{"compound": "NbAs", "space_group": "I41md", "system": "+5.4% shear strain between [100] and [001]", "method": "PBEsol", "minimum optical phonon frequency ω_min at the Γ point (imaginary modes negative) [cm-1]": 149.1}